First-principles data

(130)-oriented CaPtZn surface (Cmcm, no. 63) by r²SCAN -> work function φ 3.33 eV
TlSb (C2/m), (401) surface by RPBE -> work function φ 3.28 eV
(325̄0)-oriented Nb₇Ru₆B₈ surface (P6/m, no. 175) by r²SCAN -> work function φ 4.31 eV
(010)-oriented Er₂Co₂Sn surface (Cmmm, no. 65) by r²SCAN -> work function φ 4.13 eV
(101)-oriented HfPtZn surface (Pnma, no. 62) by r²SCAN -> work function φ 4.24 eV
TaNb6Ga (Pm-3), (111) surface by r²SCAN -> work function φ 3.68 eV
(201)-oriented Y₂Cu₂In surface (P4/mbm, no. 127) by r²SCAN -> work function φ 3.46 eV
(100)-oriented Y₃AgGa₃ surface (C2/m, no. 12) by r²SCAN -> work function φ 3.25 eV